Computed values

We ran r2SCAN meta-GGA on an O atom (bonded to 2 In, 1 Ga and 1 Zn; 3.67 Å from the defect) at an O vacancy (charge 0; the missing O was bonded to 2 In, 1 Ga and 1 Zn; nearest metals In at 1.7 Å, Ga at 1.8 Å, In at 2.7 Å, Zn at 2.7 Å and Ga at 3.6 Å) in a-InGaZnO (In:Ga:Zn = 3:1:2) (remark: not checked against measurements; a learned potential made the glass; with the core hole its sign may differ) and found that its initial-state contribution to the O 1s binding energy shift from the average over O atoms in the defect-free film is -0.36 eV and its initial-state oxygen 1s core-electron binding energy minus that of the same atom without the defect is 0.08 eV. We ran r2SCAN meta-GGA on an O atom (bonded to 1 In and 2 Ga; 2.84 Å from the defect) at an O vacancy holding one H (charge -1; as H on metal; the missing O was bonded to 3 In and 1 Ga; nearest metals Ga at 1.7 Å, In at 2.0 Å, In at 2.4 Å, In at 2.7 Å and In at 2.9 Å) in amorphous oxide of In and Ga in the atomic ratio 1:1 (remark: not checked against measurements; a learned potential made the glass; the structure isn't a minimum in HSE06; it may ionize in a larger cell; metals trap two of the electrons, and in HSE06 such forms are almost never as stable as charge +1; without the cell's charged background, about 0.2 eV higher per unit of positive charge; with the core hole its sign may differ) and found that its initial-state contribution to the O 1s binding energy shift from the average over O atoms in the defect-free film is -0.03 eV and its initial-state oxygen 1s core-electron binding energy minus that of the same atom without the defect is -0.03 eV. When an O atom (bonded to 2 In and 1 Ga; 3.69 Å from the defect) at an O vacancy holding one H (charge +1; as H on metal; the missing O was bonded to 2 In and 1 Ga; nearest metals Ga at 1.7 Å, In at 2.1 Å, In at 2.3 Å, Ga at 3.4 Å and Ga at 3.5 Å) in amorphous oxide of In and Ga in the atomic ratio 1:2 is calculated with r2SCAN meta-GGA (remark: not checked against measurements; a learned potential made the glass; without the cell's charged background, about 0.2 eV higher per unit of positive charge; with the core hole its sign may differ), the initial-state contribution to the O 1s binding energy shift from the average over O atoms in the defect-free film is -0.56 eV and the initial-state oxygen 1s core-electron binding energy minus that of the same atom without the defect is 0.08 eV. When an O atom (bonded to 4 In; 2.47 Å from the defect) at interstitial H (charge -1; as H on metal; nearest metals In at 1.8 Å, In at 1.9 Å, In at 2.1 Å, Zn at 3.1 Å and In at 3.4 Å) in amorphous oxide of In and Zn in the atomic ratio 5:1 is calculated with r2SCAN meta-GGA (remark: not checked against measurements; a learned potential made the glass; the structure isn't a minimum in HSE06; usually not the lowest form at this charge; without the cell's charged background, about 0.2 eV higher per unit of positive charge; with the core hole its sign may differ), the initial-state contribution to the O 1s binding energy shift from the average over O atoms in the defect-free film is -0.35 eV and the initial-state oxygen 1s core-electron binding energy minus that of the same atom without the defect is -0.32 eV. When an O atom (neighbours Ga at 1.96 Å (which has 5 O), In at 2.22 Å (4 O), In at 2.25 Å (6 O), In at 2.27 Å (5 O); 2.55 Å from the defect) at an O vacancy holding one H (charge -1; as H on metal; the missing O was bonded to 3 In and 1 Ga; nearest metals In at 2.1 Å, In at 2.2 Å, Ga at 2.5 Å, In at 2.7 Å and In at 3.6 Å) in amorphous oxide of In and Ga in the atomic ratio 3:1 is calculated with r2SCAN meta-GGA (remark: not checked against measurements; a learned potential made the glass; it may ionize in a larger cell; metals trap two of the electrons, and in HSE06 such forms are almost never as stable as charge +1; without the cell's charged background, about 0.2 eV higher per unit of positive charge; with the core hole its sign may differ), the initial-state contribution to the O 1s binding energy shift from the average over O atoms in the defect-free film is 0.57 eV and the initial-state oxygen 1s core-electron binding energy minus that of the same atom without the defect is 0.41 eV. When an O atom (bonded to 2 Ga and 2 Zn; 2.96 Å from the defect) at interstitial H (charge +1; as a hydroxyl; nearest metals Zn at 2.3 Å, Zn at 2.4 Å, Zn at 2.5 Å, Ga at 2.8 Å and Zn at 2.8 Å) in a-InGaZnO (In:Ga:Zn = 1:3:6) is calculated with r2SCAN meta-GGA (remark: not checked against measurements; a learned potential made the glass; without the cell's charged background, about 0.2 eV higher per unit of positive charge; with the core hole its sign may differ), the initial-state contribution to the O 1s binding energy shift from the average over O atoms in the defect-free film is -0.04 eV and the initial-state oxygen 1s core-electron binding energy minus that of the same atom without the defect is 0.01 eV. We ran r2SCAN meta-GGA on an O atom (bonded to 2 Ga and 1 Zn; 2.95 Å from the defect) at interstitial H (charge +1; as a hydroxyl; nearest metals Ga at 2.5 Å, In at 2.7 Å, In at 3.0 Å, Zn at 3.0 Å and Ga at 3.1 Å) in a-InGaZnO (In:Ga:Zn = 1:2:1) (remark: not checked against measurements; a learned potential made the glass; without the cell's charged background, about 0.2 eV higher per unit of positive charge; with the core hole its sign may differ) and found that its initial-state contribution to the O 1s binding energy shift from the average over O atoms in the defect-free film is 0.26 eV and its initial-state oxygen 1s core-electron binding energy minus that of the same atom without the defect is 0.14 eV. When an O atom (bonded to 4 Zn; 3.04 Å from the defect) at an O vacancy (charge 0; the missing O was bonded to 4 Zn; nearest metals Zn at 1.6 Å, Zn at 1.8 Å, Zn at 1.8 Å, Zn at 2.2 Å and Zn at 2.7 Å) in amorphous oxide of In and Zn in the atomic ratio 1:5 is calculated with r2SCAN meta-GGA (remark: not checked against measurements; a learned potential made the glass; it may ionize in a larger cell; with the core hole its sign may differ), the initial-state contribution to the O 1s binding energy shift from the average over O atoms in the defect-free film is 0.08 eV and the initial-state oxygen 1s core-electron binding energy minus that of the same atom without the defect is 0.09 eV. When an O atom (bonded to 3 In; to 4 In without the defect; 2.84 Å from the defect) at an O vacancy (charge +2; the missing O was bonded to 2 In and 1 Ga; nearest metals Ga at 2.2 Å, In at 2.3 Å, In at 2.4 Å, Zn at 3.0 Å and In at 3.0 Å) in a-InGaZnO (In:Ga:Zn = 4:1:1) is calculated with r2SCAN meta-GGA (remark: not checked against measurements; a learned potential made the glass; includes a lasting rearrangement of the glass; without the cell's charged background, about 0.2 eV higher per unit of positive charge; with the core hole its sign may differ), the initial-state contribution to the O 1s binding energy shift from the average over O atoms in the defect-free film is 0.05 eV and the initial-state oxygen 1s core-electron binding energy minus that of the same atom without the defect is 0.32 eV. When an O atom (bonded to 2 In and 1 Zn; 3.54 Å from the defect) at an O vacancy (charge +2; the missing O was bonded to 3 In and 1 Zn; nearest metals Zn at 2.0 Å, In at 2.2 Å, In at 2.6 Å, Zn at 2.8 Å and In at 3.2 Å) in a-InGaZnO (In:Ga:Zn = 2:1:2) is calculated with r2SCAN meta-GGA (remark: not checked against measurements; a learned potential made the glass; without the cell's charged background, about 0.2 eV higher per unit of positive charge; with the core hole its sign may differ), the initial-state contribution to the O 1s binding energy shift from the average over O atoms in the defect-free film is -0.53 eV and the initial-state oxygen 1s core-electron binding energy minus that of the same atom without the defect is 0.06 eV. When an O atom (bonded to 3 Ga; 3.03 Å from the defect) at interstitial H (charge -1; as H on metal; nearest metals Ga at 1.6 Å, Zn at 2.5 Å, Zn at 3.0 Å, Zn at 3.1 Å and Zn at 3.2 Å) in amorphous Ga-Zn oxide (Ga:Zn = 2:1) is calculated with r2SCAN meta-GGA (remark: not checked against measurements; a learned potential made the glass; usually not the lowest form at this charge; without the cell's charged background, about 0.2 eV higher per unit of positive charge; with the core hole its sign may differ), the initial-state contribution to the O 1s binding energy shift from the average over O atoms in the defect-free film is -0.19 eV and the initial-state oxygen 1s core-electron binding energy minus that of the same atom without the defect is -0.49 eV. We ran r2SCAN meta-GGA on an O atom (bonded to 4 In; 3.86 Å from the defect) at interstitial H (charge -1; as a hydroxyl; nearest metals In at 2.6 Å, In at 2.7 Å, In at 2.7 Å, In at 2.9 Å and In at 2.9 Å) in amorphous In2O3 (remark: not checked against measurements; a learned potential made the glass; metals trap two of the electrons, and in HSE06 such forms are almost never as stable as charge +1; includes a lasting rearrangement of the glass; without the cell's charged background, about 0.2 eV higher per unit of positive charge; with the core hole its sign may differ) and found that its initial-state contribution to the O 1s binding energy shift from the average over O atoms in the defect-free film is -0.35 eV and its initial-state oxygen 1s core-electron binding energy minus that of the same atom without the defect is -0.10 eV. We ran r2SCAN meta-GGA on an O atom (bonded to 2 In and 2 Zn; to 3 In and 1 Zn without the defect; 2.08 Å from the defect) at an O vacancy (charge +2; the missing O was bonded to 2 In and 1 Zn; nearest metals Zn at 1.5 Å, In at 2.1 Å, Zn at 2.7 Å, In at 2.9 Å and Zn at 3.1 Å) in amorphous oxide of In and Zn in the atomic ratio 2:1 (remark: not checked against measurements; a learned potential made the glass; without the cell's charged background, about 0.2 eV higher per unit of positive charge; with the core hole its sign may differ) and found that its initial-state contribution to the O 1s binding energy shift from the average over O atoms in the defect-free film is -0.28 eV and its initial-state oxygen 1s core-electron binding energy minus that of the same atom without the defect is -0.12 eV. When an O atom (bonded to 1 In and 3 Zn; 3.84 Å from the defect) at an O vacancy holding one H (charge +1; as H on metal; the missing O was bonded to 1 In and 3 Zn; nearest metals In at 1.8 Å, Zn at 2.1 Å, Zn at 2.3 Å, Zn at 3.1 Å and Zn at 3.3 Å) in amorphous oxide of In and Zn in the atomic ratio 1:1 is calculated with r2SCAN meta-GGA (remark: not checked against measurements; a learned potential made the glass; includes a lasting rearrangement of the glass; without the cell's charged background, about 0.2 eV higher per unit of positive charge; with the core hole its sign may differ), the initial-state contribution to the O 1s binding energy shift from the average over O atoms in the defect-free film is -0.30 eV and the initial-state oxygen 1s core-electron binding energy minus that of the same atom without the defect is 0.00 eV. When an O atom (bonded to 3 Ga and 1 Zn; 2.41 Å from the defect) at an O vacancy holding two H (charge 0; as two H on metals; the missing O was bonded to 3 Ga; nearest metals Ga at 1.9 Å, Ga at 2.1 Å, Ga at 2.6 Å, Ga at 3.0 Å and Ga at 3.4 Å) in amorphous oxide of Ga and Zn in the atomic ratio 5:1 is calculated with r2SCAN meta-GGA (remark: not checked against measurements; a learned potential made the glass; with the core hole its sign may differ), the initial-state contribution to the O 1s binding energy shift from the average over O atoms in the defect-free film is -0.12 eV and the initial-state oxygen 1s core-electron binding energy minus that of the same atom without the defect is 0.07 eV. We ran r2SCAN meta-GGA on an O atom (bonded to 2 Ga and 1 Zn; 2.51 Å from the defect) at interstitial H (charge -1; as a hydroxyl; nearest metals Ga at 2.5 Å, Zn at 2.6 Å, Zn at 2.7 Å, Ga at 2.7 Å and Ga at 3.6 Å) in amorphous oxide of Ga and Zn in the atomic ratio 1:1 (remark: not checked against measurements; a learned potential made the glass; metals trap two of the electrons; includes a lasting rearrangement of the glass; without the cell's charged background, about 0.2 eV higher per unit of positive charge; with the core hole its sign may differ) and found that its initial-state contribution to the O 1s binding energy shift from the average over O atoms in the defect-free film is 0.58 eV and its initial-state oxygen 1s core-electron binding energy minus that of the same atom without the defect is 0.61 eV. When an O atom (bonded to 4 Zn; 2.98 Å from the defect) at an O vacancy (charge 0; the missing O was bonded to 4 Zn; nearest metals Zn at 1.5 Å, Zn at 1.5 Å, Zn at 1.9 Å, Zn at 2.4 Å and Zn at 3.4 Å) in amorphous oxide of Ga and Zn in the atomic ratio 1:5 is calculated with r2SCAN meta-GGA (remark: not checked against measurements; a learned potential made the glass; with the core hole its sign may differ), the initial-state contribution to the O 1s binding energy shift from the average over O atoms in the defect-free film is -0.15 eV and the initial-state oxygen 1s core-electron binding energy minus that of the same atom without the defect is 0.11 eV. We ran r2SCAN meta-GGA on an O atom (bonded to 2 Ga and 1 Zn; 3.83 Å from the defect) at interstitial H (charge -1; as a hydroxyl; nearest metals Zn at 2.3 Å, Zn at 2.4 Å, Zn at 2.6 Å, Zn at 2.7 Å and Ga at 3.0 Å) in amorphous oxide of Ga and Zn in the atomic ratio 1:2 (remark: not checked against measurements; a learned potential made the glass; metals trap two of the electrons, and in HSE06 such forms are almost never as stable as charge +1; includes a lasting rearrangement of the glass; without the cell's charged background, about 0.2 eV higher per unit of positive charge; with the core hole its sign may differ) and found that its initial-state contribution to the O 1s binding energy shift from the average over O atoms in the defect-free film is -0.19 eV and its initial-state oxygen 1s core-electron binding energy minus that of the same atom without the defect is 0.01 eV. When an O atom (bonded to 2 In and 2 Zn; 3.28 Å from the defect) at an O vacancy (charge +2; the missing O was bonded to 3 In and 1 Zn; nearest metals In at 2.2 Å, In at 2.4 Å, In at 2.4 Å, Zn at 2.9 Å and Ga at 3.5 Å) in a-InGaZnO (In:Ga:Zn = 2:1:1) is calculated with r2SCAN meta-GGA (remark: not checked against measurements; a learned potential made the glass; includes a lasting rearrangement of the glass; without the cell's charged background, about 0.2 eV higher per unit of positive charge; with the core hole its sign may differ), the initial-state contribution to the O 1s binding energy shift from the average over O atoms in the defect-free film is -0.27 eV and the initial-state oxygen 1s core-electron binding energy minus that of the same atom without the defect is 0.19 eV. When an O atom (bonded to 2 Ga and 1 Zn; 2.80 Å from the defect) at an O vacancy holding two H (charge +2; as one H on metal and a hydroxyl; the missing O was bonded to 1 Ga and 2 Zn; nearest metals Ga at 1.9 Å, Zn at 2.0 Å, Zn at 2.5 Å, Ga at 3.3 Å and Zn at 3.4 Å) in a-InGaZnO (In:Ga:Zn = 1:1:2) is calculated with r2SCAN meta-GGA (remark: not checked against measurements; a learned potential made the glass; without the cell's charged background, about 0.2 eV higher per unit of positive charge; with the core hole its sign may differ), the initial-state contribution to the O 1s binding energy shift from the average over O atoms in the defect-free film is 0.34 eV and the initial-state oxygen 1s core-electron binding energy minus that of the same atom without the defect is 0.15 eV. We ran r2SCAN meta-GGA on an O atom (bonded to 1 In, 1 Ga and 1 Zn; 3.12 Å from the defect) at an O vacancy (charge 0; the missing O was bonded to 1 In and 2 Ga; nearest metals Ga at 1.6 Å, In at 1.7 Å, Ga at 2.8 Å, Ga at 3.2 Å and Ga at 3.6 Å) in a-InGaZnO (In:Ga:Zn = 2:3:1) (remark: not checked against measurements; a learned potential made the glass; includes a lasting rearrangement of the glass; with the core hole its sign may differ) and found that its initial-state contribution to the O 1s binding energy shift from the average over O atoms in the defect-free film is -0.38 eV and its initial-state oxygen 1s core-electron binding energy minus that of the same atom without the defect is -0.20 eV. We ran r2SCAN meta-GGA on an O atom (bonded to 2 In and 1 Ga; 2.51 Å from the defect) at interstitial H (charge +1; as a hydroxyl; nearest metals Ga at 2.4 Å, In at 2.6 Å, Ga at 2.9 Å, In at 2.9 Å and In at 3.1 Å) in amorphous oxide of In and Ga in the atomic ratio 2:1 (remark: not checked against measurements; a learned potential made the glass; without the cell's charged background, about 0.2 eV higher per unit of positive charge; with the core hole its sign may differ) and found that its initial-state contribution to the O 1s binding energy shift from the average over O atoms in the defect-free film is 0.13 eV and its initial-state oxygen 1s core-electron binding energy minus that of the same atom without the defect is 0.14 eV. When an O atom (bonded to 1 In and 4 Zn; 3.11 Å from the defect) at an O vacancy with one H 3.9 Å away (charge -1; as H on metal; the missing O was bonded to 1 In and 3 Zn; the metals nearest to the vacant site are Zn at 1.5 Å, Zn at 1.7 Å, Zn at 1.8 Å, Zn at 2.6 Å and Zn at 2.9 Å) in amorphous In-Zn oxide (In:Zn = 1:3) is calculated with r2SCAN meta-GGA (remark: not checked against measurements; a learned potential made the glass; metals trap two of the electrons, and in HSE06 such forms are almost never as stable as charge +1; without the cell's charged background, about 0.2 eV higher per unit of positive charge; with the core hole its sign may differ), the initial-state contribution to the O 1s binding energy shift from the average over O atoms in the defect-free film is -0.54 eV and the initial-state oxygen 1s core-electron binding energy minus that of the same atom without the defect is -0.05 eV. We ran r2SCAN meta-GGA on an O atom (bonded to 1 In, 1 Ga and 2 Zn; 2.62 Å from the defect) at an O vacancy with one H 4.0 Å away (charge +1; as H on metal; the missing O was bonded to 1 In and 2 Zn; the metals nearest to the vacant site are Zn at 1.8 Å, In at 2.2 Å, Zn at 2.3 Å, In at 2.8 Å and Ga at 3.1 Å) in amorphous phase of InGaZnO4 (270 K/ps quench) (remark: not checked against measurements; a learned potential made the glass; includes a lasting rearrangement of the glass; without the cell's charged background, about 0.2 eV higher per unit of positive charge; with the core hole its sign may differ) and found that its initial-state contribution to the O 1s binding energy shift from the average over O atoms in the defect-free film is 0.23 eV and its initial-state oxygen 1s core-electron binding energy minus that of the same atom without the defect is -0.13 eV.